CdCl2, sheet, two layers, parallel, Cl over Cl
functional: rev-vdW-DF2
ionization potential: 8.12 eV

TiSiGe₂ (space group P4̄m2, No. 115)
functional: r2SCAN
remark: doubtful: it includes the strain energy of another functional's geometry
formation energy: 0.32 eV per atom

InGaAl2O6 (space group Cm), 1 + 1 superlattice
functional: PBEsol
volume: 10.8 Å³ per atom

PdPtGeSi (space group Pm, No. 6), periodic 1/1 multilayer
functional: r2SCAN
density of states within about 0.4 eV of the Fermi level: 0.253 states/eV per atom

InAlSbAs (space group Pmm2, No. 25)
functional: PBE
formation energy: -0.21 eV per atom

InS, sheet, two layers, turned 180°, S over In
functional: HSE06
ionization potential: 6.59 eV

MnFeS₂O₈ (space group C2/m, No. 12), periodic 1/1 multilayer
functional: PBE
net magnetic moment: 0.75 μB per atom

cubic silver oxide (space group Pn3̄m, No. 224)
functional: LDA
formation energy: -0.13 eV per atom
expt.: formation enthalpy = -31 kJ/mol (cubic, 298 K)